According to DFT-HSE06, C₄H₄AgF₄N₂NbO (Cmce) has a theoretical band gap of 2.8 eV.

At the r2SCAN + spin-orbit coupling level, Tl₂US₂Br₄ (C2/m) shows a spin-orbit-induced spin splitting in the valence band of 0.00 meV, a valence-band spin-splitting coefficient α of 0.00 eV Å, a conduction-electron spin splitting of 0.00 meV and a conduction-band spin-splitting coefficient α of 0.00 eV Å.